Calculated properties

crystal  system  method  remark  total electron-impact ionization cross section at 100 eV [Å²]  total electron-impact ionization cross section at 200 eV [Å²]  total electron-impact ionization cross section at 500 eV [Å²]  total electron-impact ionization cross section at 1000 eV [Å²]
gaseous IrF2Cl2  name: dichlorodifluoroiridium  binary-encounter-Bethe (BEB) theory on G0W0 levels//ωB97X-D3(BJ)  not checked against measurements  13.8  11.5  7.06  4.36
gaseous GaH3(C2H4)  name: (ethylene)trihydridogallium  binary-encounter-Bethe (BEB) theory on G0W0 levels//ωB97X-D3(BJ)  not checked against measurements  9.63  7.72  4.71  2.95
gaseous BCl3(thf)  name: trichloro(tetrahydrofuran)boron  binary-encounter-Bethe (BEB) theory on G0W0 levels//ωB97X-D3(BJ)  not checked against measurements  23.6  18.6  10.8  6.51
gaseous CH  name: methylidyne  binary-encounter-Bethe (BEB) theory on G0W0 levels//ωB97X-D3(BJ)  not checked against measurements  2.46  1.92  1.11  0.669
gaseous TiF3(NH2)  name: amidotrifluorotitanium  binary-encounter-Bethe (BEB) theory on G0W0 levels//ωB97X-D3(BJ)  not checked against measurements  9.37  8.40  5.45  3.45
gaseous V(NtBu)Cl3  name: (tert-butylimido)trichlorovanadium  binary-encounter-Bethe (BEB) theory on Hartree-Fock orbitals with an ωB97M-V threshold  not checked against measurements; its ionization threshold is unsure  22.9  18.4  10.8  6.58
gaseous AsOBr2  name: dibromooxoarsenic  binary-encounter-Bethe (BEB) theory on G0W0 levels//ωB97X-D3(BJ)  not checked against measurements  12.5  9.63  5.51  3.30
gaseous CrO2Et2  name: diethyldioxochromium  binary-encounter-Bethe (BEB) theory on G0W0 levels//ωB97X-D3(BJ)  not checked against measurements  18.4  15.2  9.23  5.68
gaseous NbF5(C2H4)  name: (ethylene)pentafluoroniobium  binary-encounter-Bethe (BEB) theory on G0W0 levels//ωB97X-D3(BJ)  not checked against measurements  14.7  13.0  8.40  5.30
gaseous Nb(O)Me3  name: trimethyloxoniobium  binary-encounter-Bethe (BEB) theory on G0W0 levels//ωB97X-D3(BJ)  not checked against measurements  16.1  12.8  7.55  4.58
gaseous ZrCl3(OCH2CF3)  name: trichloro(2,2,2-trifluoroethoxo)zirconium  binary-encounter-Bethe (BEB) theory on G0W0 levels//ωB97X-D3(BJ)  not checked against measurements  22.2  18.4  11.2  6.90
gaseous AsCl2(OiPr)  name: dichloro(isopropoxy)arsine  binary-encounter-Bethe (BEB) theory on Hartree-Fock orbitals with an ωB97M-V threshold  not checked against measurements  17.7  14.0  8.20  4.96
gaseous GaH3(SMe2)  name: (dimethyl sulfide)trihydridogallium  binary-encounter-Bethe (BEB) theory on G0W0 levels//ωB97X-D3(BJ)  not checked against measurements  13.9  11.0  6.54  4.03
gaseous NCl2  name: nitrogen dichloride  binary-encounter-Bethe (BEB) theory on G0W0 levels//ωB97X-D3(BJ)  not checked against measurements  8.14  6.42  3.74  2.26
gaseous CHF=CF  name: 1,2-difluorovinyl radical  binary-encounter-Bethe (BEB) theory on G0W0 levels//ωB97X-D3(BJ)  not checked against measurements  6.16  5.43  3.47  2.18
gaseous CFBr3  name: tribromofluoromethane  binary-encounter-Bethe (BEB) theory on G0W0 levels//ωB97X-D3(BJ)  not checked against measurements  14.2  11.1  6.41  3.87
gaseous BMe3(AsH3)  name: (arsine)trimethylboron  binary-encounter-Bethe (BEB) theory on G0W0 levels//ωB97X-D3(BJ)  not checked against measurements  16.5  12.6  7.15  4.28
gaseous SiH2FBr  name: bromofluorosilane  binary-encounter-Bethe (BEB) theory on G0W0 levels//ωB97X-D3(BJ)  not checked against measurements  8.27  6.54  3.84  2.33
gaseous AlH2(NCO)  name: dihydrido(isocyanato)aluminium  binary-encounter-Bethe (BEB) theory on G0W0 levels//ωB97X-D3(BJ)  not checked against measurements  8.04  6.48  3.85  2.35
gaseous B(allyl)Cl2  name: (allyl)dichloroborane  binary-encounter-Bethe (BEB) theory on G0W0 levels//ωB97X-D3(BJ)  not checked against measurements  15.7  12.2  7.02  4.22
gaseous PO2  name: phosphorus dioxide  binary-encounter-Bethe (BEB) theory on G0W0 levels//ωB97X-D3(BJ)  not checked against measurements  5.62  4.76  2.94  1.82
gaseous MoOCl4  name: tetrachlorooxomolybdenum  binary-encounter-Bethe (BEB) theory on G0W0 levels//ωB97X-D3(BJ)  not checked against measurements  18.6  14.7  8.57  5.18
gaseous NHCl2  name: dichloroamine  binary-encounter-Bethe (BEB) theory on G0W0 levels//ωB97X-D3(BJ)  not checked against measurements  8.72  6.85  3.98  2.39
gaseous GaO2  name: gallium dioxide  binary-encounter-Bethe (BEB) theory on G0W0 levels//ωB97X-D3(BJ)  not checked against measurements  6.29  5.53  3.66  2.36
gaseous BH3(NH3)  name: amminetrihydridoboron  binary-encounter-Bethe (BEB) theory on G0W0 levels//ωB97X-D3(BJ)  not checked against measurements  6.47  5.00  2.88  1.73
gaseous AsOCl  name: chlorooxoarsenic  binary-encounter-Bethe (BEB) theory on G0W0 levels//ωB97X-D3(BJ)  not checked against measurements  8.13  6.43  3.76  2.27
gaseous GeF4(py)  name: tetrafluoro(pyridine)germanium  binary-encounter-Bethe (BEB) theory on G0W0 levels//ωB97X-D3(BJ)  not checked against measurements  19.1  16.4  10.3  6.38